Simulation summary

Al₃In₂P₅ (I4̄m2, #119) was studied in GGA-PBEsol, where its reciprocal of the direction-averaged inverse hole effective mass equals 0.272 mₑ, its isotropic shear modulus μ (Hill approximation) equals 39.35 GPa, its VRH Young's modulus equals 101.2 GPa, its elastic stiffness constant C11 equals 140.4 GPa and its elastic stiffness constant C12 equals 36.24 GPa.

Within OFR2, Ga₂Sr (P6/mmm, #191) is found to have an atomic volume of 25.0 Å3/atom.

Within HSE06+D3(BJ), CdSbCl (P21/m) (remark: doubtful: it relaxed to a cell whose proportions differ from the given one's by over 8%) is found to have an atomic volume of 28.4 Å3/atom.

Al7N2P5 (R3m) (on the lattice of Ga7N2P5) was studied in HSE, where its calculated band gap equals 1.06 eV.

Within HSE, AuRu (P4/nmm, #129) is found to have a DOS near EF (about ±0.2 eV) of 0.582 states/eV per atom and an average band velocity magnitude at EF of 5.360 10⁵ m/s.

V₄NbTa (F4̄3m, #216) was studied in GGA-PBEsol (remark: without LO-TO splitting), where its highest phonon wavenumber at q = 0 (without LO–TO splitting) equals 366 cm^-1.

Ir₃Mo (Pm3̄m, #221) was studied in PET-OMAD-S (machine-learned potential), where its isotropic shear modulus μ (Hill approximation) equals 217.3 GPa, its VRH Young's modulus equals 537.3 GPa, its elastic stiffness constant C11 equals 570.0 GPa, its elastic stiffness constant C12 equals 224.3 GPa, its elastic stiffness constant C44 equals 253.2 GPa and its highest phonon frequency at q = 0 for the cell used in the calculation equals 177.9 cm^-1.

Within r²SCAN, zinc-blende CdSe (F-43m) is found to have an isotropic shear modulus μ (Hill approximation) of 15.18 GPa, a VRH Young's modulus of 41.52 GPa, an elastic stiffness constant C11 of 63.28 GPa, an elastic stiffness constant C12 of 46.50 GPa, an elastic stiffness constant C44 of 22.57 GPa and a highest phonon frequency at q = 0 for the cell used in the calculation of 180.5 cm^-1. Experimentally, CdSe (F-43m) has a Young's modulus of 53 GPa (film, on GaSb (211)B substrate, nanoindentation). Experimentally, CdSe (P63mc) has a shear modulus of 15.3 GPa.

AuTa₄C₂P (P6̄m2, #187) was studied in PET-OMat-S (machine-learned potential), where its isotropic shear modulus μ (Hill approximation) equals 102.3 GPa, its VRH Young's modulus equals 264.4 GPa, its elastic stiffness constant C11 equals 338.0 GPa, its elastic stiffness constant C12 equals 126.0 GPa, its elastic stiffness constant C13 equals 163.1 GPa and its elastic stiffness constant C33 equals 333.3 GPa.

Within HSE, AlZnCuSc (F4̄3m, #216) is found to have an atomic volume of 15.6 Å3/atom.

Within GGA-PBEsol, Rh₆MoTa (P6̄m2, #187) is found to have a lowest q = 0 optical phonon frequency ν_opt (minus sign if imaginary) of 120.4 cm^-1, a basal-plane resistivity due to electron-phonon scattering at 300 K of 13.27 micro-ohm cm, a 300 K lattice-scattering resistivity along c of 12.51 micro-ohm cm, an electron-phonon coupling strength λ of 0.265 and a 300 K electron mean free path of 10.28 nm.

Within PET-OMat-S (machine-learned potential), In₄PAsSb₂ (Pmm2, #25) is found to have a Debye temperature from elastic constants of 211.9 K.